DFT results

ZrCo₄Au (F-43m)
functional: r2SCAN
interband ε2 (3 eV): 17
interband ε2 (5 eV): 9.5

RbV5Te8 (C2/m)
functional: r2SCAN+rVV10
nearest neighbours (V–Te): 2.67 Å
nearest neighbours (Rb–Te): 3.74 Å

HfPd₄Al₅ (P4/mmm)
functional: r2SCAN
interband ε2 (3 eV): 8.3
interband ε2 (5 eV): 7.3

Na₂CeBiSe₄ (P2/m)
functional: r2SCAN+rVV10
electrons per atom (filled shells, Ce 5d): 1.8
electrons per atom (filled shells, Ce 4f): 1.2
band centre from the valence band top (filled shells, Ce 4f): -0.27 eV
electrons per atom (filled shells, Bi 6s): 2.0
band centre from the valence band top (filled shells, Bi 6s): -11.13 eV
electrons per atom (filled shells, Bi 6p): 2.2

BiCuSF₂ (Cmcm)
functional: r2SCAN
gap slope with pressure: -20.3 meV/GPa
calculated gap slope with log volume: 0.73 eV
calculated least direct gap slope with log volume: 0.73 eV
hydrostatic bulk modulus: 36.3 GPa

Sc3Ti3In2 (Pm)
functional: r2SCAN
states at the Fermi level per eV per atom of its element (Sc 3d): 0.49
states at the Fermi level per eV per atom of its element (Ti 3d): 0.59
states at the Fermi level per eV per atom of its element (In 5s): 0.004
states at the Fermi level per eV per atom of its element (In 5p): 0.15

Mg₂Ru₁₂P₇ (P-6)
functional: r2SCAN
states at the Fermi level: 0.39 per eV per atom

K2TlPaSe4 (P2/m)
functional: r2SCAN+rVV10
formation energy: -1.4 eV/atom

IrPdPt (P3m1)
functional: r2SCAN
states at Fermi level with spin-orbit coupling: 1.37 per eV per atom

La₂MnScSe₆ (P2₁/c)
functional: r2SCAN+rVV10
electrons per atom (filled shells, Se 4p): 4.7
band centre from the Fermi level (filled shells, Se 4p): -2.38 eV

MgCdPdF₆ (P-31c)
functional: r2SCAN
mean Bader basin volume (Mg): 4.5 Å³
mean Bader basin volume (Cd): 14.5 Å³
mean Bader basin volume (Pd): 15.1 Å³
mean Bader basin volume (F): 14.1 Å³

Ho3GaO6 (Cmc21)
functional: r2SCAN
mean Bader basin volume (Ho): 12.9 Å³
mean Bader basin volume (Ga): 9.2 Å³
mean Bader basin volume (O): 13.6 Å³

Ba3Sr13 (Amm2)
functional: r2SCAN
mean Bader charge (Ba): 0.29 e
mean Bader charge (Sr): -0.07 e

GdCm(PO₄)₂ (I-4m2)
functional: HSE06
calculated least direct gap: 7.27 eV

SrNi₂TeO₆ (R3)
functional: r2SCAN+U
elastic constant (C11): 235 GPa
elastic constant (C12): 119 GPa
elastic constant (C13): 81.8 GPa
elastic constant (C33): 212 GPa
elastic constant (C44): 59.4 GPa
elastic constant (C14): -0.3 GPa

Y₅Si₃C (P6₃/mcm)
functional: r2SCAN
reflectance (450 nm): 42 %
reflectance (550 nm): 48 %
reflectance (633 nm): 41 %
reflectance (650 nm): 41 %

GdPd₂Si (Pnma)
functional: r2SCAN
nearest neighbours (Pd–Si): 2.49 Å
nearest neighbours (Gd–Pd): 2.97 Å

WPd9Zn2 (P4/mmm)
functional: r2SCAN
states at the Fermi level: 0.58 per eV per atom

BaRhInGe (P4/nmm)
functional: r2SCAN
interband ε2 (0.5 eV): 30
interband ε2 (0.75 eV): 34
interband ε2 (1 eV): 25
interband ε2 (1.25 eV): 22
interband ε2 (1.5 eV): 18
interband ε2 (2 eV): 9.7

SmTiGe (P4/nmm)
functional: r2SCAN
elastic constant (C11): 143 GPa
elastic constant (C12): 75.2 GPa
elastic constant (C13): 44.0 GPa
elastic constant (C33): 151 GPa
elastic constant (C44): 53.9 GPa
elastic constant (C66): 85.7 GPa

ScHfIrPt (F-43m)
functional: r2SCAN
electrons per atom (filled shells, Pt 5d): 8.9
band centre from the Fermi level (filled shells, Pt 5d): -4.21 eV

Ca₄Pd₂Ag₅ (P2/m)
functional: r2SCAN
mean Bader charge (Ca): 1.39 e
mean Bader charge (Pd): -1.12 e
mean Bader charge (Ag): -0.66 e

CaMg2Cu (P4/nmm)
functional: r2SCAN
quadrupole coupling size (Cu): 9.89 MHz
highest NQR line (Cu): 4.95 MHz

RbAgHfTe₃ (P2₁/m)
functional: r2SCAN+rVV10 shifted to the HSE06 gap
refractive index at 589 nm (along b): 3.00
refractive index at 589 nm (at 16° from a): 3.00
refractive index at 589 nm (at 37° from c): 3.62